Computed values

Calculations on iPrOH adsorbed on TiN(111), with a full layer of O in the places of the next N (molecular adsorption, coverage 1.08 nm⁻²) with vdW-DF2 (remark: an idealized termination; a bond of the surface opens) yield a min. d(O–Ti), adsorbate O to surface Ti of 2.10 Å.